Simulation summary

When CrSr16Si7O32(0 0 1) in P1, No. 1 is calculated with DFT-r2SCAN, the surface energy γ is 0.96 J/m2.
When the (0001) surface of In2VTe4 in P-3m1 is calculated with r2SCAN+rVV10, the surface energy γ is 0.13 J/m2.
When PtS(1 1 1) in P42/m, No. 84 is calculated with DFT-r2SCAN, the surface energy γ is 1.21 J/m2.
When the (11-23) surface of Ta4Cu3 in P6/mmm is calculated with DFT-r2SCAN, the surface energy γ is 2.58 J/m2.
When GaNiHf4(1 0 1) in P4/mcc, No. 124 is calculated with DFT-r2SCAN, the surface energy γ is 1.98 J/m2.
We ran r2SCAN+rVV10 on IrNaSe2(0001) in R-3m, No. 166 and found that its surface energy γ is 0.66 J/m2.
When the (11-20) surface plane of moissanite-6H (SiC) is calculated with DFT-r2SCAN, the surface energy γ is 3.09 J/m2. Experiment gives SiC (phase not stated) a mean surface energy of 2.8 J/m² (ceramic).
When Bi3Ca5O(10-12) in P63/mcm, No. 193 is calculated with DFT-r2SCAN, the surface energy γ is 0.42 J/m2.